Simulation summary

Compound & Case & Theory & Remark & Ga 1s binding energy shift in the initial-state approximation, relative to the Ga mean in the pristine film [eV] & Change in the atom's initial-state Ga 1s binding energy on introducing the defect [eV] \\
\hline
amorphous InGaZnO4 (cooled at 3 K/ps) & Ga atom (bonded to 4 O; 2.87 Å from the defect) at interstitial H (charge -1; as H on metal; nearest metals In at 1.8 Å, Ga at 2.7 Å, Zn at 2.9 Å, Ga at 2.9 Å and In at 2.9 Å) & r2SCAN & not checked against measurements; a learned potential made the glass; usually not the lowest form at this charge; includes a lasting rearrangement of the glass; without the cell's charged background, about 0.2 eV higher per unit of positive charge; with the core hole its sign may differ & 0.38 & -0.03 \\
amorphous Ga2O3 & Ga atom (bonded to 4 O; to 5 O without the defect; 3.61 Å from the defect) at an O vacancy holding two H (charge 0; as two H on metals; the missing O was bonded to 3 Ga; nearest metals Ga at 1.8 Å, Ga at 1.8 Å, Ga at 2.5 Å, Ga at 3.1 Å and Ga at 3.5 Å) & r2SCAN & not checked against measurements; a learned potential made the glass; with the core hole its sign may differ & -0.13 & -0.03 \\